Simulation summary

Compound & Space group & Method & Energy of mixing from Ga4AlAs2Sb3 and In4AlAs2Sb3 in the Cm structure [meV/atom] \\
\hline
In$_2$Ga$_2$AlAs$_2$Sb$_3$ & Cm & GAM & 5.052 \\